DFT results

reaction Co(iPr-amd)2* → Co(CH3CH(CH2)NC(CH3)NCH(CH3)CH3)(iPr-amd)* + H* on Co(0001), iPr-amd: N,N'-diisopropylacetamidinate / r²SCAN+rVV10//rev-vdW-DF2 (remark: this method puts whole depositions too far uphill; its magnetic state may differ from rev-vdW-DF2's; may be bound too weakly, as this method favours another spin) / reaction energy (each species adsorbed separately) -0.60 eV